Computed values

With PET-MAD-S 1.6 (machine-learned potential), we obtain for ZrNbAl$_4$ [F$\bar{4}$3m, #216] a lowest optical phonon at the zone centre (negative if imaginary) of 162.6 cm⁻¹.
Calculations on Ta$_2$Au [P4/nmm, #129] with DFT (r2SCAN) yield a lowest optical phonon at the zone centre (negative if imaginary) of 75.76 cm⁻¹.